Computed values

* H2(ads) on clean Ti(0001), coverage 0.84 per nm², reacted: split into 2 × H (on Ti), 1 H-H bond opened: RPBE (remark: the same calculation in r2SCAN+rVV10 missed its lab check; the slab's magnetism is unchecked; other products may be lower) reactive adsorption energy relative to the gas-phase molecule (negative = exothermic) -1.79 eV
* MeSO3H adsorbed on bare β-Mo2N(001), coverage 0.69 per nm², reacted: split into CH3SO2 (on Mo) and OH (on Mo), 1 S-O bond opened: rev-vdW-DF2 (remark: the same calculation in r2SCAN+rVV10 missed its lab check; the surface is metastable, as it has a lower form; other products may be lower) reactive adsorption energy relative to the gas-phase molecule (negative = exothermic) -4.01 eV
* Br2 on Si(100)-(2×1) with each dimer atom capped by a single H, coverage 0.85 per nm², reacted: split into 2 × Br (on Si), 1 Br-Br bond opened: RPBE-D3//r2SCAN+rVV10 (remark: not checked against measurements; other products may be lower) reactive adsorption energy relative to the gas-phase molecule (negative = exothermic) -2.67 eV
* ClF3 adsorbed on Ru(0001), with a full layer of H in fcc hollows, coverage 0.99 per nm², reacted: split into F2Cl (on Ru) and F (on Ru), 1 Cl-F bond opened: rev-vdW-DF2 (remark: not checked against measurements; other products may be lower) reactive adsorption energy relative to the gas-phase molecule (negative = exothermic) -2.65 eV
* Zr(NMe2)4 adsorbed on Ge(100)-(2×1), with one Cl on each dimer atom, coverage 0.78 per nm², reacted: ZrC8H24N4Cl (with Cl from the surface, on Ge): RPBE-D3//r2SCAN+rVV10 (remark: not checked against measurements; other products may be lower) reactive adsorption energy relative to the gas-phase molecule (negative = exothermic) -0.97 eV
* HCOOH(ads) on dehydrated amorphous SiO2, 1.4 free OH per 100 Å², strained Si exposed, coverage 0.69 per nm², reacted: split into CHO2 (on Si) and H (on O), 1 O-H bond opened: HSE06-D3//r2SCAN+rVV10 (remark: the same calculation in r2SCAN+rVV10 missed its lab check; one small patch, and a learned potential made the glass; the surface is metastable, as it has a lower form; other products may be lower) reactive adsorption energy relative to the gas-phase molecule (negative = exothermic) -2.86 eV
* COS(ads) on clean W(110), coverage 0.88 per nm², reacted: split into CO (on W) and S (on W), 1 S-C bond opened: rev-vdW-DF2 (remark: the same calculation in r2SCAN+rVV10 missed its lab check; other products may be lower) reactive adsorption energy relative to the gas-phase molecule (negative = exothermic) -4.55 eV
* SiH2Cl2(ads) on clean Ir(111), coverage 0.98 per nm², reacted: split into SiCl2 (on Ir) and 2 × H (on Ir), 2 Si-H bonds opened: vdW-DF2 (remark: the same calculation in r2SCAN+rVV10 missed its lab check) reactive adsorption energy relative to the gas-phase molecule (negative = exothermic) -1.56 eV
* AlCl3-adsorbed hydroxylated bixbyite In2O3 (111) surface, 3.4 bridging OH groups/nm², coverage 0.56 per nm², reacted: split into AlCl2 (on O) and Cl (on In), 1 Al-Cl bond opened: r2SCAN+rVV10 (remark: not checked against measurements; counts from the monomer, though the vapour can be largely dimers; other products may be lower) reactive adsorption energy relative to the gas-phase molecule (negative = exothermic) -3.80 eV
* GeCl4 on clean RuAl(110), coverage 1.00 per nm², reacted: split into GeCl (on Ru) and 3 × Cl (on Al and Ru), 3 Ge-Cl bonds opened: rev-vdW-DF2 (remark: the same calculation in r2SCAN+rVV10 missed its lab check) reactive adsorption energy relative to the gas-phase molecule (negative = exothermic) -4.75 eV
* Hf(NMe2)4 adsorbed on hydroxylated β-Ga2O3(010), with 5.8 terminal OH and 5.8 bridging OH per nm², coverage 0.73 per nm², reacted: HfC8H26N4 (with H2 from the surface, on O): HSE06-D3//r2SCAN+rVV10 (remark: not checked against measurements; other products may be lower) reactive adsorption energy relative to the gas-phase molecule (negative = exothermic) -3.10 eV
* atomic O adsorbed on aminated monoclinic HfO2(001), with 3.8 bridging NH2 and 3.8 bridging OH per nm², coverage 0.95 per nm², reacted: NOH2 (with NH2 from the surface, on Hf): r2SCAN+rVV10 (remark: not checked against measurements; the surface is metastable, as it has a lower form; other products may be lower) reactive adsorption energy relative to the gas-phase molecule (negative = exothermic) -3.43 eV
* COS adsorbed on TiN(111) with a full monolayer of NH at the next N lattice sites, coverage 1.08 per nm², reacted: CHNSO (with NH from the surface, on Ti): vdW-DF2 (remark: not checked against measurements; an idealized termination; other products may be lower) reactive adsorption energy relative to the gas-phase molecule (negative = exothermic) 0.01 eV
* SiH3Cl(ads) on clean Co(0001), coverage 1.19 per nm², reacted: split into SiH2Cl (on Co) and H (on Co), 1 Si-H bond opened: RPBE (remark: the same calculation in r2SCAN+rVV10 missed its lab check) reactive adsorption energy relative to the gas-phase molecule (negative = exothermic) -1.37 eV
* HF/wz-ZnO(10-10), hydroxylated (terminal OH: 3.0 nm⁻², bridging OH: 3.0 nm⁻², H2O: 3.0 nm⁻²), coverage 0.75 per nm², reacted: split into F (unbound) and H (on O), 1 F-H bond opened: ωB97M-V//r2SCAN+rVV10 (remark: not checked against measurements; other products may be lower) reactive adsorption energy relative to the gas-phase molecule (negative = exothermic) -0.82 eV
* SnCl4(ads) on clean Mo(110), coverage 0.89 per nm², reacted: split into Sn (on Mo) and 4 × Cl (on Mo), 4 Sn-Cl bonds opened: rev-vdW-DF2 (remark: the same calculation in r2SCAN+rVV10 missed its lab check) reactive adsorption energy relative to the gas-phase molecule (negative = exothermic) -8.36 eV
* H2O2 adsorbed on bare NiSi(010), in the setting Pnma, whose b is the shortest axis, coverage 0.89 per nm², reacted: split into 2 × OH (on Si), 1 O-O bond opened: RPBE (remark: not checked against measurements; the thin slab distorts; the surface is metastable, as it has a lower form; other products may be lower) reactive adsorption energy relative to the gas-phase molecule (negative = exothermic) -5.69 eV
* HCl adsorbed on zinc-blende ZnS(110), with one H2S for each top Zn, a third of them split into SH and H, coverage 0.82 per nm², reacted: split into Cl (on Zn) and H (on S), 1 Cl-H bond opened: HSE06-D3//r2SCAN+rVV10 (remark: not checked against measurements; the surface is metastable, as it has a lower form; other products may be lower) reactive adsorption energy relative to the gas-phase molecule (negative = exothermic) -0.53 eV
* SiH3Cl on clean NiAl(110), coverage 1.08 per nm², reacted: split into SiH3 (on Ni) and Cl (on Al and Ni), 1 Si-Cl bond opened: RPBE (remark: the same calculation in r2SCAN+rVV10 missed its lab check; other products may be lower) reactive adsorption energy relative to the gas-phase molecule (negative = exothermic) -0.46 eV
* AlEt3 adsorbed on β-Si3N4(0001) with 6.0 F and 6.0 NH per nm², coverage 0.67 per nm², reacted: split into AlC4H10F (with F from the surface, on F) and C2H5 (on Si), 1 Al-C bond opened: ωB97M-V//r2SCAN+rVV10 (remark: not checked against measurements; counts from the monomer, though the vapour can be largely dimers; other products may be lower) reactive adsorption energy relative to the gas-phase molecule (negative = exothermic) -1.35 eV
* SF4 adsorbed on hydroxylated anatase TiO2(001), with 4.7 terminal OH per nm², coverage 0.78 per nm², reacted: split into SF2 (on O) and 2 × F (on Ti), 2 S-F bonds opened: HSE06-D3//r2SCAN+rVV10 (remark: not checked against measurements; the real surface's reconstruction is left out; other products may be lower) reactive adsorption energy relative to the gas-phase molecule (negative = exothermic) -2.34 eV
* SiCl4 on clean GaAs(110), coverage 0.74 per nm², reacted: split into SiCl3 (on As) and Cl (on Ga), 1 Si-Cl bond opened: RPBE-D3//r2SCAN+rVV10 (remark: the same calculation in r2SCAN+rVV10 missed its lab check; other products may be lower) reactive adsorption energy relative to the gas-phase molecule (negative = exothermic) -1.15 eV
* trisilylamine adsorbed on amorphous InGaZnO4 with 6.9 OH per nm², coverage 0.86 per nm², reacted: split into Si3NH8 (on O) and H (on Ga), 1 Si-H bond opened: rev-vdW-DF2//r2SCAN+rVV10 (remark: not checked against measurements; one small patch, and a learned potential made the glass; the surface is metastable, as it has a lower form; other products may be lower) reactive adsorption energy relative to the gas-phase molecule (negative = exothermic) -1.78 eV
* SiMe3(OEt) adsorbed on bare α-MoO3(010), coverage 0.77 per nm², reacted: split into SiC4H11O (on O) and CH3O (with O from the surface, unbound), 1 Si-C bond opened: HSE06-D3//r2SCAN+rVV10 (remark: not checked against measurements; other products may be lower) reactive adsorption energy relative to the gas-phase molecule (negative = exothermic) -1.11 eV